With TASK, we obtain for a substitutional Pt impurity at the Al site in magnesium aluminate (MgAl2O4) [Cmcm] (1-in-12 replacement) a theoretical energy gap between occupied and unoccupied states of 0.919 eV.
Calculations on ZnIn6SiN8 [P-42m] with GGA-PBEsol yield a theoretical energy gap between occupied and unoccupied states of 0.000 eV.
Calculations on a substitutional N impurity at the O site (site 4 of 4) in scandium tantalate (ScTaO4) [P21] (12.5% N-doped) with PBE0 yield a theoretical energy gap between occupied and unoccupied states of 3.081 eV, a net spin magnetization integrated over the cell of 1 μ_B and a largest local spin magnetic moment μ_spin of 0.538 μ_B.
Calculations on Pt substituting for Be in BeO [P42/mnm] (6.25% Pt) with HSE yield a theoretical energy gap between occupied and unoccupied states of 2.198 eV, a net spin magnetization integrated over the cell of 2 μ_B and a largest local spin magnetic moment μ_spin of 1.124 μ_B.
Calculations on a substitutional Ga impurity at the Sn site in CdSnPSb [I212121] (1-in-8 replacement) with r²SCAN yield a theoretical energy gap between occupied and unoccupied states of 0.000 eV.
With HSE, we obtain for a substitutional As impurity at the Te site in CaLaCuSe2Te [Cmcm] (1-in-6 replacement) a theoretical energy gap between occupied and unoccupied states of 0.000 eV.
With r²SCAN, we obtain for a substitutional S impurity at the As site in zinc blende indium arsenide [F-43m] (1-in-16 replacement) a theoretical energy gap between occupied and unoccupied states of 0.000 eV.
With optPBE-vdW, we obtain for a substitutional Ir impurity at the Sn site in rock salt tin(II) telluride (1-in-16 replacement) a theoretical energy gap between occupied and unoccupied states of 0.000 eV.
With r²SCAN, we obtain for a substitutional Sb impurity at the Se site (next to 2 Mg and 2 Zn) in Mg3Zn3S4Se2 [Cm] (1-in-6 replacement) a theoretical energy gap between occupied and unoccupied states of 0.773 eV.
With r2SCAN+D3(BJ)+SOC, we obtain for a substitutional As impurity at the S site (site 7 of 10) in Ta3S5 [P1] (1-in-20 replacement) a theoretical energy gap between occupied and unoccupied states of 0.000 eV.
With DD-r2SCANH, we obtain for Al substituting for Pb in TiPdPb [F-43m] (1 in 8) a theoretical energy gap between occupied and unoccupied states of 0.000 eV.
Calculations on rhombohedral graphite (C) [R-3m] with HSE12s yield a theoretical energy gap between occupied and unoccupied states of 0.025 eV.
Calculations on Si substituting for N (site 2 of 6) in In2GaAl3N6 [Pm] (16.7% Si) with GGA-PBEsol yield a theoretical energy gap between occupied and unoccupied states of 0.000 eV.
With r2SCAN+rVV10, we obtain for a substitutional P impurity at the Si site (site 2 of 8) in SnGe2Si4 [C2] (1-in-16 replacement) a theoretical energy gap between occupied and unoccupied states of 0.000 eV.
With r²SCAN, we obtain for a substitutional Fe impurity at the Mn site in MnSnF6 [P-1] (1-in-4 replacement) a theoretical energy gap between occupied and unoccupied states of 0.552 eV.
Calculations on In3AlAs2Sb2 [Pmm2] with TM yield a theoretical energy gap between occupied and unoccupied states of 0.135 eV.
Calculations on a substitutional Br impurity at the S site (site 1 of 3) in TeS [P1] (16.7% Br-doped) with rVV10 yield a theoretical energy gap between occupied and unoccupied states of 0.000 eV.
Calculations on a substitutional Te impurity at the Sb site (site 3 of 5) in Ga4Al2AsSb5 [P3m1] (1-in-20 replacement) with SCAN+rVV10 yield a theoretical energy gap between occupied and unoccupied states of 0.000 eV.
With GGA-PBEsol, we obtain for Pt3BSi8P6 [P1] (large pair separation) a theoretical energy gap between occupied and unoccupied states of 0.000 eV.
With AM05, we obtain for a neutral Sr vacancy in Sr2RuFeO6 [C2/m] (40 atoms per supercell) (remark: doubtful: the moment doesn't fit the electron count, so bands are partly filled on this k-mesh) a theoretical energy gap between occupied and unoccupied states of 0.000 eV.
With HSE, we obtain for silver thioarsenate (Ag3AsS4) [Pmn21] a theoretical energy gap between occupied and unoccupied states of 1.602 eV.
With HSE, we obtain for As substituting for Te (site 2 of 3) in SnSiTe3 [P-1] (1 in 18) a theoretical energy gap between occupied and unoccupied states of 0.000 eV.
With HSE, we obtain for a substitutional Bi impurity at the Hf site in HfPtSi [Pnma] (1-in-8 replacement) a theoretical energy gap between occupied and unoccupied states of 0.000 eV.
Calculations on a substitutional Cu impurity at the Mo site in zirconium molybdate (ZrMo2O8) [P-3m1] (25% Cu-doped) with HSE06+D3(BJ) yield a theoretical energy gap between occupied and unoccupied states of 1.075 eV, a net spin magnetization integrated over the cell of 5 μ_B and a largest local spin magnetic moment μ_spin of 1.050 μ_B.